HgCu7 (Fm-3m, no. 225) / DFT-LDA / heat of formation: 0.08 eV/atom